r²SCAN gives GaCrO3 (R-3) a total magnetic moment per atom of 0.0 μB/atom. r²SCAN predicts that ScMg2Ni (Cmcm) has a total magnetic moment per atom of 0.0 μB/atom. HSE gives ZrSi2O6 (#15) a total magnetic moment per atom of 0.0 μB/atom. r²SCAN predicts that Ce7Rh3 (#186) has a total magnetic moment per atom of 0.8 μB/atom. r²SCAN predicts that Sc2Cu5Ga3 (#36) has a total magnetic moment per atom of 0.0 μB/atom. HSE predicts that Cu2MgO4 (I41/a) has a total magnetic moment per atom of 0.0 μB/atom. r2SCAN+rVV10 predicts that cubic pyrochlore Sc2Ge2O7 has a total magnetic moment per atom of 0.0 μB/atom. r²SCAN gives TmAgW2O8 (#13) (remark: 4f moments left out) a total magnetic moment per atom of 0.0 μB/atom. r2SCAN+rVV10 predicts that CaZn4O5 (#36) has a total magnetic moment per atom of 0.0 μB/atom. r²SCAN gives UZr2N3 (#164) (remark: the magnetic order is undecided) a total magnetic moment per atom of 0.3 μB/atom. r²SCAN gives GdZnGa (P63/mmc) a total magnetic moment per atom of 2.5 μB/atom. r2SCAN+rVV10 predicts that HfAsS (#71) has a total magnetic moment per atom of 0.0 μB/atom. r²SCAN gives sulvanite Cu3NbTe4 (#215) a total magnetic moment per atom of 0.0 μB/atom. r²SCAN predicts that CuTe2 (#205) has a total magnetic moment per atom of 0.0 μB/atom. r2SCAN+rVV10 predicts that TlEr3Te2 (C2/m) (remark: 4f moments left out) has a total magnetic moment per atom of 0.0 μB/atom. r2SCAN+rVV10 gives C6N4 (#14) a total magnetic moment per atom of 0.0 μB/atom.